First-principles data

According to r²SCAN, monoclinic PtTe5 (P2/m) has an enthalpy of formation of -0.17 eV atom⁻¹.